First-principles data

When W3MoO12 (space group R-3) (+2% biaxial strain in the (11-20) plane, other dimensions held) is calculated with GGA-PBE, the average nearest-neighbour interatomic distance is 1.936 angstrom, the minimum distance from O to its nearest neighbors is 1.929 angstrom and the first-shell O bond distance (max.) is 1.956 angstrom.
When TiO2 (space group Pbcn, orthorhombic) (with the lattice vectors of SnO2) is calculated with GGA-PBE, the average nearest-neighbour interatomic distance is 1.873 angstrom and the mean distance d_avg of the 6 nearest atoms from the Ti site is 2.115 angstrom.